{"compound": "Zr3Al3C5", "space_group": "P63/mmc, no. 194", "method": "r2SCAN meta-GGA", "cell volume per atom [A^3/atom]": 12.2}
{"compound": "AgVO3", "space_group": "R3c, no. 161", "method": "r2SCAN+rVV10", "ΔH_f [eV atom⁻¹]": -1.81}